{"formula": "beta-Si3N4", "sg": "P63/m", "case": "Si on N's site next to Ti on Si's site, charge +2, Cs symmetry, local vibrational mode: the 2nd highest of 2, mostly of atoms other than the defect's Si, in a phonon gap", "xc": "PBEsol at r2SCAN's lattice", "remark": "its lab check passed, but had no case like this; the ground state's spin is unsure; may lie within the host's longitudinal optical band", "harmonic wavenumber [cm⁻¹]": 760}